ZrH2I2 (space group C2/m, No. 12)
functional: optB86b-vdW
magnetic moment: 0.0 μB/atom

MoF4 (molybdenum fluoride) (space group Fmmm, No. 69)
functional: r2SCAN+U
magnetic moment: 0.0 μB/atom

La2Co3 intermetallic (space group P-3m1, No. 164)
functional: DFT-r2SCAN
magnetic moment: 1.0 μB/atom

Na2Be2O3 (sodium beryllium oxide) (space group I2_13, No. 199)
functional: DFT-HSE06
magnetic moment: 0.0 μB/atom

MnCuP (space group Pnma)
functional: DFT-r2SCAN
magnetic moment: 0.0 μB/atom

BaZnSn2Se6 (space group P1)
functional: r2SCAN+rVV10
magnetic moment: 0.0 μB/atom

Na2BeSi5O12 (space group C2221)
functional: DFT-r2SCAN
magnetic moment: 0.0 μB/atom

CsHgAs (cesium mercury arsenide) (space group P6_3/mmc, No. 194)
functional: r2SCAN+rVV10
magnetic moment: 0.0 μB/atom

CsAgCd2Te3 (cesium silver cadmium telluride) (space group Ama2, No. 40)
functional: r2SCAN+rVV10
magnetic moment: 0.0 μB/atom

cubic Rb2TeBr6
functional: HSEsol
magnetic moment: 0.0 μB/atom

CeIr2GaSi (cerium iridium gallium silicide) (space group P4/nmm, No. 129)
functional: DFT-PBE
magnetic moment: 0.0 μB/atom

Mg3CrS4 (space group Pm-3m)
functional: DFT-PBE
magnetic moment: 0.5 μB/atom

Cd2Cr2O5 (cadmium chromium oxide) (space group C2/m, No. 12)
functional: r2SCAN+U
magnetic moment: 0.0 μB/atom

HfVMoN (hafnium vanadium molybdenum nitride) (space group P4/nmm, No. 129)
functional: DFT-r2SCAN
magnetic moment: 0.3 μB/atom

CaAg2GeS4 (space group I222, No. 23)
functional: DFT-r2SCAN
magnetic moment: 0.0 μB/atom

AgTe3 (silver telluride) (space group Im-3m, No. 229)
functional: DFT-r2SCAN
magnetic moment: 0.0 μB/atom

LiMnPd2O4 (lithium manganese palladium oxide) (space group Cccm, No. 66)
functional: r2SCAN+U
magnetic moment: 0.0 μB/atom

PrNiO3 perovskite (space group Pnma, No. 62)
functional: DFT-r2SCAN
remark: 4f moments left out
magnetic moment: 0.0 μB/atom

Th6IrIn2 intermetallic (space group I4/m, No. 87)
functional: DFT-PBE
magnetic moment: 0.0 μB/atom

Ti2Nb4C (titanium niobium carbide) (space group C2/m, No. 12)
functional: r2SCAN+rVV10
magnetic moment: 0.0 μB/atom

ThNiC (thorium nickel carbide) (space group P4_2/mmc, No. 131)
functional: DFT-r2SCAN
magnetic moment: 0.0 μB/atom

beta-GaAlO3
functional: DFT-r2SCAN
magnetic moment: 0.0 μB/atom

Fe3IrO6 (iron iridium oxide) (space group Pc, No. 7)
functional: DFT-r2SCAN
magnetic moment: 0.0 μB/atom

Sr2CdBi2 intermetallic (space group Cmc2_1, No. 36)
functional: r2SCAN+rVV10
magnetic moment: 0.0 μB/atom

ZnNiMn2O6 (zinc nickel manganese oxide) (space group R3, No. 146)
functional: DFT-PBE
magnetic moment: 0.4 μB/atom

MoHg2P2S2 (space group P3m1, No. 156)
functional: r2SCAN+rVV10
magnetic moment: 0.0 μB/atom

Cd2GeSe4 (space group I-4)
functional: r2SCAN+rVV10
magnetic moment: 0.0 μB/atom

MnNiGe (manganese nickel germanide) (space group R3m, No. 160)
functional: DFT-r2SCAN
magnetic moment: 1.2 μB/atom

MgCoMnF6 (magnesium cobalt manganese fluoride) (space group P4_2nm, No. 102)
functional: r2SCAN+U
magnetic moment: 0.0 μB/atom

Co3(PO4)2(OH)2 (space group P-1)
functional: r2SCAN+U
magnetic moment: 0.1 μB/atom

Cs2Ag2TiS4 (cesium silver titanium sulfide) (space group P4_2/mcm, No. 132)
functional: DFT-PBE
magnetic moment: 0.0 μB/atom

Ta2Os5IrB (tantalum osmium iridium boride) (space group P4/nmm, No. 129)
functional: DFT-r2SCAN
magnetic moment: 0.0 μB/atom